Simulation summary

At the MACE-MPA-0 (machine-learned potential) level, NiIrSi [P4₂/mmc, no. 131] shows a lowest optical phonon frequency at Γ (imaginary shown as negative) of 108.7 cm-1. At the optB88-vdW level, PdGe [P2₁3, no. 198] shows an electronic density of states near the Fermi level (within about 0.2 eV) of 0.245 states/eV per atom. According to DFT (PBEsol), Mg3InN [Pm-3m] has a cell volume per atom of 16.5 A^3/atom. According to r2SCAN meta-GGA, TiMnIrSn [F-43m] has a unit-cell parameter a of 6.195 Å, a mass density of 11.56 g/cm^3, an average distance from each atom to its closest neighbor of 2.682 Å and a mean interatomic distance between iridium and its 8 nearest neighbouring atoms of 2.682 Å. According to DFT (PBEsol), Al₂CS [I4̄2d, no. 122] has a ΔHf of -0.58 eV per atom. According to r2SCAN meta-GGA, PbGeSTe [Cm, no. 8] has a cell volume per atom of 28.2 A^3/atom. According to DFT-LDA, Al₃PdSr₃Ge₂ [P6̄2m, no. 189] (on the lattice of Ca3PdAl3Ge2) (remark: doubtful) has an electronic density of states near the Fermi level (within about 0.2 eV) of 0.385 states/eV per atom. According to r2SCAN meta-GGA, Sc₂GeSb [R3̄m, no. 166] (on the lattice of Sc2SnSb) has a lowest optical phonon frequency at Γ (imaginary shown as negative) of 102.5 cm-1. At the r2SCAN meta-GGA level, In₄AsPSb₂ [I4̄, no. 82] (+2% uniaxial strain along [001]) (remark: without LO-TO splitting) shows a highest phonon wavenumber at q = 0 (without LO–TO splitting) of 297 cm-1. At the r2SCAN meta-GGA level, hexagonal β-CuCNS (+1% biaxial strain in the (10-10) plane, other dimensions held) shows a lowest optical phonon frequency at Γ (imaginary shown as negative) of 32.09 cm-1, a direction-averaged optical dielectric constant of 4.521 and a n∞ (orientational average) of 2.126. According to HSE06 hybrid DFT, Zn₃Mg₂S₄Te [R3m, no. 160] (+1.5% biaxial strain in the (0001) plane) (remark: without LO-TO splitting) has a highest phonon wavenumber at q = 0 (without LO–TO splitting) of 394 cm-1. At the r2SCAN meta-GGA level, GaFeMn₂ [P4/mmm, no. 123] (remark: doubtful: it relaxed to a cell whose proportions differ from the given one's by over 8%) shows a cell volume per atom of 13.4 A^3/atom.